Sn2Pt2S7Se (space group P3m1) / PET-OMat-S+D3(BJ) (machine-learned potential) / volume 20 Å³ per atom
Sr2ZrRuO6 (space group P4/mmm) / LDA (remark: doubtful: it includes the strain energy of another functional's geometry) / formation energy -3.0 eV per atom